Calculations on PuMn3Ba4O12 (C2/m) with HSE yield a max abs(m) in Pu atomic spheres of 3.51 Bohr magnetons and a max abs(m) in Mn atomic spheres of 2.59 Bohr magnetons.